First-principles data

At the optB88-vdW//rev-vdW-DF2 level, HCOOH(ads) → HCOO(ads) + H(ads) on Mo(110) at a Cl precoverage of 5.3 nm⁻² (supercell area of 1.12 nm²) (remark: the same calculation in rev-vdW-DF2 missed its lab check on clean surfaces' barriers; the barrier may be too high, as the path starts above the reactants' lowest state; the layer rearranges into a higher form than its reference, and a lower one may exist; any barrier to entering the layer is left out) shows an apparent activation energy relative to the gas-phase reactant of -0.50 eV.
At the RPBE//rev-vdW-DF2 level, the reaction Ru(cymene)(tmm)* → Ru(tmm)* + cymene* on Ru(0001) (cymene: p-cymene, tmm: trimethylenemethane) (remark: DFT didn't follow the whole path; the saddle is mainly another motion than the bond's breaking) shows an apparent activation energy relative to the gas-phase reactant of 1.73 eV.
At the RPBE//rev-vdW-DF2 level, the reaction Rh(C2H4)2(acac)* → Rh(CH3C(O)CHC(CH2)O)(C2H4)2* + H* on Rh(111) (acac: acetylacetonate) (remark: it probably has a faster way to split) shows an apparent activation energy relative to the gas-phase reactant of 1.02 eV.